rhombohedral FeCoPt5 (space group R3m, no. 160)
functional: PBEsol
net spin moment: 0.89 Bohr magnetons per atom